Formula & System & Method & Result \\
\hline
second transition state for Si–Ge bond cleavage by aqueous F⁻ in the SiGe cluster model Si(GeH3)(OH)2-GeH3 & 2 further explicit waters, etchant at 1 mol/L, associative path; at this point: Si-Ge breaks & ωB97M-V/SMD//B3LYP-D4 & Si–Ge(leaving group) Wiberg bond index 0.30; central Si atomic charge (IAO) 1.50 e; partial charge on the leaving germanium from intrinsic atomic orbital analysis -0.32 e \\
TS1 for H3O⁺ acid hydrolysis of the Si-Ge bond in Si(GeH3)2(OH)-GeH3, a SiGe cluster model, in water & 3 further explicit waters, etchant at 1 mol/L, direct path with no adduct; at this point: Si-O forms, Si-Ge breaks and H transfer & ωB97M-V/SMD//B3LYP-D4 & Si–Ge(leaving group) Wiberg bond index 0.17; central Si atomic charge (IAO) 1.04 e; partial charge on the leaving germanium from intrinsic atomic orbital analysis -0.37 e; Wiberg index for the partially formed Si-O bond 0.66 \\
the second transition state in the aqueous oxidation of the Si-Ge bond of SiH(GeH3)(OH)-GeH3 (a cluster model of SiGe) by H2SO5 & 3 further explicit waters, etchant at 1 mol/L, its parts already together, multistep oxidation; at this point: H transfer & ωB97M-V/SMD//B3LYP-D4 & Si–Ge(leaving group) Wiberg bond index 0.97; central Si atomic charge (IAO) 0.65 e; partial charge on the leaving germanium from intrinsic atomic orbital analysis 0.22 e \\